| Formula | Symmetry | Method | Remark | Formation energy [eV/atom] |
|---|---|---|---|---|
| rhombohedral LuMoN₃ | R3c | DFT (PBEsol) | - | -0.93 |
| rhombohedral Zr₂B | R3m | DFT-LDA | doubtful: it includes the strain energy of another functional's geometry | -0.48 |